## aqueous [Ga(NCS)(H2O)5]²⁺, octahedral, singlet, ligand bound by 1 N; ligand, in any protonation state: thiocyanate
B3LYP-D4/C-PCM with no outer waters results
largest harmonic wavenumber: 3791 cm-1